First-principles data

K4InBrCl4 in Cm, +2.4% biaxial strain in the (001) plane | SOGGA | m_h* (harmonic average over directions): 1.060 m0
C10H8Cl2F2N2Pt in P-1, at 0.5 GPa | HSE06+D3(BJ) (remark: doubtful) | m_h* (harmonic average over directions): 8.310 m0